Calculated properties

Task: estimate the DFT (r2SCAN) result for KNaPdF₆ in P4/nmm.
Answer: calculated VBM–CBM gap 2.51 eV

Q: What does r²SCAN+rVV10 give for Cs5SeI3 in P4/mmm (remark: the crystal is unstable)?
A: The reaction energy for release of solid iodine is 3.39 eV per I atom.

Q: What does DFT (r2SCAN) give for K₂ZrGe₂O₇ in C2/c?
A: The total magnetic moment per atom is 0.00 Bohr magnetons per atom.

Q: What does DFT (r2SCAN) give for YCo₆ in P4₂/mnm?
A: The total magnetic moment per atom is 1.40 Bohr magnetons per atom.